Calculated properties

With r²SCAN, we obtain for a dilute F dopant in HfNb5C6 (C2/m) a solution energy of F on the C site of -2.92 eV, an E_sol(F_C) at the solubility limit of 1.61 eV and a volume change per F atom substituting for C of 5.1 Å³.
Calculations on a dilute F solute in TiV2C2 (Immm) with GGA-PBEsol yield a solution energy of F on the C site of -1.66 eV, an E_sol(F_C) at the solubility limit of 2.75 eV and a volume change per F atom substituting for C of 0.5 Å³.
Calculations on a dilute F dopant in MAX-phase Zr2GaC with r²SCAN yield a solution energy of F on the C site of -2.96 eV, an E_sol(F_C) at the solubility limit of 1.99 eV and a volume change per F atom substituting for C of -1.8 Å³.
With r²SCAN, we obtain for a dilute F dopant in V8C7 (P4332) a solution energy of F on the C site of -1.27 eV, an E_sol(F_C) at the solubility limit of 2.70 eV and a volume change per F atom substituting for C of 2.8 Å³.
Calculations on a dilute F dopant in TaNb2C3 (C2/m) with r²SCAN yield a solution energy of F on the C site of -2.47 eV, an E_sol(F_C) at the solubility limit of 1.40 eV and a volume change per F atom substituting for C of 5.0 Å³.
Calculations on a dilute F dopant in Zr4GaC2 (Cmcm) with r²SCAN yield a solution energy of F on the C site of -4.18 eV, an E_sol(F_C) at the solubility limit of 0.86 eV and a volume change per F atom substituting for C of 1.8 Å³.
With GGA-PBEsol, we obtain for a dilute F dopant in Ti2NbC2 (C2/c) a solution energy of F on the C site of -2.83 eV, an E_sol(F_C) at the solubility limit of 1.65 eV and a volume change per F atom substituting for C of 0.5 Å³.